A neutral Nb-on-Ta antisite in TaNb2N3 in P-6m2 (24-site supercell) was studied in DFT (PBE), where its electronic density of states near the Fermi level (within about 0.4 eV) equals 0.112 states/eV per atom.

In2MnFeO6 in P-6m2 was studied in DFT (PBE) (remark: not the ground state), where its electronic density of states near the Fermi level (within about 0.4 eV) equals 0.201 states/eV per atom, its spin polarization P close to the Fermi level equals -10.34 % and its largest local spin magnetic moment μ_spin equals 3.654 μ_B.

V substituting for Zr in ZrTa2C3 in P-3m1 (1 in 4) was studied in r2SCAN+rVV10, where its electronic density of states near the Fermi level (within about 0.4 eV) equals 0.330 states/eV per atom.

Al-site In (next to 4 Ag and 8 Al) in AgAl3 in Cmmm (1 in every 24 substituted) was studied in DFT (PBEsol), where its electronic density of states near the Fermi level (within about 0.4 eV) equals 0.340 states/eV per atom.

Si-site As (site 1 of 2) in BaSrSi4 in P2/m (1 in every 16 substituted) was studied in MS2, where its electronic density of states near the Fermi level (within about 0.4 eV) equals 0.255 states/eV per atom.

A neutral Mo-on-Ti antisite in Ti2MoAl in Fm-3m (32-atom cell) was studied in DFT (PBEsol), where its electronic density of states near the Fermi level (within about 0.4 eV) equals 0.661 states/eV per atom.

Within r2SCAN meta-GGA, Si-site Sb (next to 6 Ni and 3 V) in VNiSi in P-62m (Sb doping level: 16.7%) (remark: not the ground state) is found to have an electronic density of states near the Fermi level (within about 0.4 eV) of 0.638 states/eV per atom, a spin polarization P close to the Fermi level of 23.77 %, a total spin magnetic moment of the cell of 8.882 μ_B and a largest local spin magnetic moment μ_spin of 1.444 μ_B.

Within LAK, a neutral interstitial O atom in ZrSi2-type HfSi2 (30-site supercell) is found to have an electronic density of states near the Fermi level (within about 0.4 eV) of 0.225 states/eV per atom.

Within DFT (PBEsol), a neutral Si vacancy (5-fold site) in LaIrSi3 in I4mm (45-atom cell) is found to have an electronic density of states near the Fermi level (within about 0.4 eV) of 0.322 states/eV per atom.

Cd-site Sb in CdSnP2 in R3m (1 in every 7 substituted) was studied in DFT (PBEsol), where its electronic density of states near the Fermi level (within about 0.4 eV) equals 0.185 states/eV per atom.

ullmannite-type PdSbS in P213 was studied in r2SCAN meta-GGA, where its electronic density of states near the Fermi level (within about 0.4 eV) equals 0.361 states/eV per atom.

Within DFT (PBE), Ti2Pt6Si7Ge in P1 (close pair) is found to have an electronic density of states near the Fermi level (within about 0.4 eV) of 0.506 states/eV per atom and an E_int of the pair (< 0 for attraction) of -0.047 eV.

TiPt2NiSi4 in Pm was studied in r2SCAN meta-GGA, where its electronic density of states near the Fermi level (within about 0.4 eV) equals 0.470 states/eV per atom.

Within DFT (PBE), ω-Zr in P6/mmm is found to have an electronic density of states near the Fermi level (within about 0.4 eV) of 1.080 states/eV per atom.

Within DFT-LDA, Pb substituting for Sb in SbTe2 in P-3m1 (1 in 9) is found to have an electronic density of states near the Fermi level (within about 0.4 eV) of 0.583 states/eV per atom.

Co-site Cu in delafossite PtCoO2 (Cu doping level: 25%) was studied in DFT (PBEsol), where its electronic density of states near the Fermi level (within about 0.4 eV) equals 0.477 states/eV per atom, its spin polarization P close to the Fermi level equals -16.69 %, its total spin magnetic moment of the cell equals 1.792 μ_B and its largest local spin magnetic moment μ_spin equals 0.647 μ_B.

Si-site As (next to 1 Si) in Ba5Si3 in P4/ncc (1 in every 12 substituted) was studied in r2SCAN+SOC, where its electronic density of states near the Fermi level (within about 0.4 eV) equals 0.473 states/eV per atom.

HfZrN2 in P-6m2 was studied in DFT (PBE), where its electronic density of states near the Fermi level (within about 0.4 eV) equals 0.276 states/eV per atom.

Within r2SCAN+rVV10, a neutral Ti vacancy (next to 6 C) in Ti2CN in R-3m (32-atom cell) is found to have an electronic density of states near the Fermi level (within about 0.4 eV) of 0.263 states/eV per atom.

LaNiBN in P4/nmm was studied in DFT (PBE), where its electronic density of states near the Fermi level (within about 0.4 eV) equals 0.433 states/eV per atom.

W3MoSi8 in P2/m was studied in DFT-LDA, where its electronic density of states near the Fermi level (within about 0.4 eV) equals 0.125 states/eV per atom.

Within DFT (PBE), a sheet of Y2BNBr2 is found to have an electronic density of states near the Fermi level (within about 0.4 eV) of 0.296 states/eV per atom.

Within optB88-vdW, a neutral Ta-on-Ti antisite (site 2 of 2) in TaTi3N4 in P-3m1 (32-site supercell) is found to have an electronic density of states near the Fermi level (within about 0.4 eV) of 0.639 states/eV per atom.

VAl in P-6m2 was studied in SCAN, where its electronic density of states near the Fermi level (within about 0.4 eV) equals 0.698 states/eV per atom.

Within DFT (PBE), HfTi2N3 in Immm is found to have an electronic density of states near the Fermi level (within about 0.4 eV) of 0.420 states/eV per atom.

Ti-site Zr in TiGeSi in Fdd2 (Zr doping level: 25%) was studied in r2SCAN meta-GGA, where its electronic density of states near the Fermi level (within about 0.4 eV) equals 0.329 states/eV per atom.

Within DFT (PBE), Mo-site Sn (site 2 of 2) in MoN in P63/mmc (1 in every 16 substituted) is found to have an electronic density of states near the Fermi level (within about 0.4 eV) of 0.424 states/eV per atom.

A neutral missing Nb atom in NbMoSe4 in P-6m2 (24-site supercell) was studied in DFT-LDA, where its electronic density of states near the Fermi level (within about 0.4 eV) equals 0.287 states/eV per atom.

Within DFT (PBEsol), Si-site As in 3R-CaSi2 (1 in every 32 substituted) (remark: doubtful) is found to have an electronic density of states near the Fermi level (within about 0.4 eV) of 0.260 states/eV per atom.

Within PBE+D4, a neutral Au-on-Na antisite in NaAu2 in I41/amd (-0.5% biaxial strain in the (001) plane, 24-atom supercell) is found to have an electronic density of states near the Fermi level (within about 0.4 eV) of 0.264 states/eV per atom.

As substituting for S (next to 3 V) in MoVS4 in P-6m2 (1 in 16) was studied in DFT-LDA, where its electronic density of states near the Fermi level (within about 0.4 eV) equals 0.463 states/eV per atom, its spin polarization P close to the Fermi level equals -0.46 %, its total spin magnetic moment of the cell equals 0.190 μ_B and its largest local spin magnetic moment μ_spin equals 0.043 μ_B.

Within rev-vdW-DF2, W4S3Te5 in Pm is found to have an electronic density of states near the Fermi level (within about 0.4 eV) of 0.291 states/eV per atom.